Simulation summary

At the r²SCAN level, Ni at the Al position (Ni_Al) in InAl3As4 (P-43m, no. 215) (alloy with ordered site occupancies) (remark: this charge state isn't settled) shows a Q_Bader(Ni), q = +1 of 0.33 e.